Crystal; Case; Method; Remark; ΔEB(In 3d5/2) relative to the substrate line [eV]; In 3d5/2 XPS shift due to initial-state effects, measured from the substrate's own peak [eV]; Relaxation contribution to the In 3d5/2 chemical shift with respect to the substrate peak [eV]
In2O3(111) (bixbyite, hydroxylated, bridging OH: 3.4 nm⁻²); "surface In atom (bonded to 5 O, and to O of the adsorbate; 1.3 Å below the adsorbate-free surface's top heavy atom) beside reacted acetylacetone (enol) (split into C5H7O2 (on In) and H (on O)), coverage 0.56 × 10¹⁴ cm⁻²"; r2SCAN ΔSCF on r2SCAN+rVV10 geometries; other products may be lower; 0.49; 0.40; 0.09